{"formula": "Zr8O3N", "sg": "P2/m", "xc": "r²SCAN", "total magnetic moment per atom [μB/atom]": 0.00}
{"formula": "matlockite-type SrClF", "sg": "P4/nmm", "xc": "r²SCAN", "computed Eg [eV]": 6.51}
{"formula": "CrTiC2", "sg": "R-3m", "xc": "r²SCAN, from the optical spectrum", "Drude plasma frequency [eV]": 4.40}
{"formula": "chalcopyrite SnZnAs2(211) surface", "xc": "r²SCAN", "E_surf [J m-2]": 0.69}
{"formula": "Sn2Ti6O", "sg": "I4/mmm", "xc": "r²SCAN", "crystallographic density Dx [g/cm^3]": 6.22, "energy above the convex hull of competing phases [meV per atom]": 55, "cohesive energy of the solid [eV atom⁻¹]": 5.05, "electronic density of states at the Fermi level N(EF) [per eV per atom]": 0.52}
{"formula": "M'-TaYO4", "xc": "HSE", "remark": "without LO-TO splitting", "highest optical phonon frequency at Γ [cm^-1]": 827, "observed": "highest zone-centre phonon = 818 cm⁻¹ (M' (modified monoclinic), powder, Raman-active modes only, Raman spectroscopy)"}
{"formula": "AlZnON", "sg": "Pmc21", "xc": "strained cells' levels (r²SCAN, without spin-orbit coupling)", "hole deformation potential [eV]": 3.2}
{"formula": "Ti8Nb", "sg": "P6/mmm", "xc": "GGA-PBEsol", "E_f [eV atom⁻¹]": 0.04}
{"formula": "Ag6TeO8", "sg": "R-3", "xc": "r²SCAN", "r2SCAN ω_min over optical modes at Γ and cell-doubling modes [cm^-1]": 23}
{"formula": "Hf2K2S5", "sg": "C2/m", "xc": "r²SCAN+rVV10", "atomic volume [Å3/atom]": 24.9}
{"formula": "TaSb3O8", "sg": "Pc", "xc": "r²SCAN+rVV10", "atomic volume [Å3/atom]": 13.1}
{"formula": "Cd2MgSe3", "sg": "Imm2", "xc": "r²SCAN", "electronic dielectric permittivity εel (r2SCAN meta-GGA)": 5.53}
{"formula": "In2Cd5Te8", "sg": "I-4m2", "xc": "HSE", "computed Eg [eV]": 1.45}
{"formula": "Y3InTe2", "sg": "Immm", "xc": "r²SCAN", "computed Eg [eV]": 0.00}
{"formula": "PdFeNi2O6", "sg": "R3", "xc": "r²SCAN+U", "remark": "the magnetic order is undecided", "total magnetic moment per atom [μB/atom]": 0.20}
{"formula": "Zn3Rb2O4", "sg": "C2/c", "xc": "DD-r²SCANH with spin-orbit coupling", "computed Eg [eV]": 4.43}